First-principles data

compound	theory	remark	mean Born effective charge of bismuth [e]	mean Born effective charge of oxygen [e]	mean Born effective charge of titanium [e]
titanium bismuth oxide glass (Ti0.83Bi0.17O1.915)	r²SCAN+rVV10	a learned potential made the glass	4.77	-2.71	5.27